First-principles data

crystal & space group & method & shear modulus [GPa] & Young's modulus [GPa] \\
\hline
NiAs-type RhBi & - & r²SCAN+rVV10 & 48 & 128 \\
Al8 Ga6 Ru1 Sc16 Si1 & No. 225 & r²SCAN & 41.5 & 107 \\
Mg3MoN4 & P21/m & r²SCAN & 56 & 142 \\
N2 Re1 W1 & No. 194 & r²SCAN & 177 & 460 \\
lithium gallium oxide & No. 122 & r²SCAN+rVV10 & 48 & 124 \\
manganese disilicide & No. 139 & r²SCAN & 140 & 331 \\
Cr1 Mo1 O3 & No. 13 & r²SCAN+U & 84 & 223 \\
O4 Ti1 V2 & No. 164 & r²SCAN+U & 44 & 115 \\
Cs1 Cu1 Se1 Te3 & No. 19 & r²SCAN+rVV10 & 10 & 26 \\
Mn6PbSn & P-6m2 & r²SCAN & 37 & 94 \\
Mn2Si4O11 & P-1 & r²SCAN+U+rVV10 & 29 & 75 \\
orthorhombic nickel germanide & No. 62 & r²SCAN & 71 & 184 \\
Al3 Mo1 O6 & No. 148 & r²SCAN+U & 120 & 309 \\
Mg1 Na4 O6 W1 & No. 5 & r²SCAN+rVV10 & 66 & 161 \\
Hf1 Mo1 Nb2 S2 & No. 99 & MS2 & 59 & 140 \\
Fe4O5 & Cmcm & r²SCAN+U & 69 & 186 \\